Simulation summary

According to LAK ΔSCF on r2SCAN geometries, an In atom (with a share of the trapped electrons; neighbours O at 2.10, 2.22, 2.30 and 2.49 Å; nearest metal Ga at 2.65 Å; 3.44 Å from the defect) at interstitial H (charge -1; as a hydroxyl; nearest metals Ga at 2.4 Å, Zn at 2.5 Å, Zn at 2.5 Å, Zn at 2.7 Å and Ga at 2.7 Å) in amorphous indium gallium zinc oxide with an atomic ratio of In:Ga:Zn = 1:3:2 (remark: not checked against measurements; a learned potential made the glass; metals trap two of the electrons, and in HSE06 such forms are almost never as stable as charge +1; includes a lasting rearrangement of the glass; without the cell's charged background, about 0.2 eV higher per unit of positive charge) has an In 3d core-level binding energy shift relative to the In average in the defect-free film of -0.33 eV.

According to PBE0-D3(BJ)//ωB97X-D3(BJ), non-resonant production of the fragment ion pair Nb⁺ + NH<sub>2</sub>⁻ by electron impact on gaseous Nb(NH<sub>2</sub>) (remark: not checked against measurements; an atom's spin-orbit lowering may be too small) has a minimum energy thermochemically required for the reaction at 0 K of 10.13 eV.